Simulation summary

compound	system	theory	remark	segregation energy from its most stable site in bulk Rh (negative if bound) [eV]
interstitial O at the asymmetric 35.4° grain boundary (1 -4 1)/(-11 -4 5) (Σ27) in fcc Rh	site ranked 104 of 146 from the most stable by a learned potential, 1.09 solute atoms per nm²	RPBE	not checked against measurements	-0.59